Calculated properties

## Ba2ZrSnO6 (space group No. 123)
GGA-PBEsol results
electron effective mass: 0.31 electron masses

## MnZnO3 (space group R32), +3% biaxial strain in the (0001) plane
GGA-PBEsol results
remark: doubtful
electron effective mass: 3.15 electron masses

## GaBP2 (space group P-6m2)
rVV10 results
remark: doubtful: the gap is so narrow that the bands may be inverted
electron effective mass: 0.12 electron masses

## wurtzite GaP, +1.6% [11-20] uniaxial strain
GGA-PBEsol results
remark: doubtful
electron effective mass: 0.17 electron masses
expt.: unstrained GaP (F-43m): electron mass = 0.35 m_e (298 K)

## InGaAl2O6 (space group R3), -1.6% biaxial strain in the (0001) plane
GGA-PBE results
electron effective mass: 0.29 electron masses

## Cu2GaAlO4 (space group No. 58), under biaxial strain of -1.5% in the (001) plane
GGA-PBEsol results
electron effective mass: 0.59 electron masses

## Sn2TeO5 (space group No. 15)
GGA-PBEsol results
electron effective mass: 0.42 electron masses

## Y2ScAlO6 (space group I4/m), at 4 GPa
GGA-PBE results
electron effective mass: 0.78 electron masses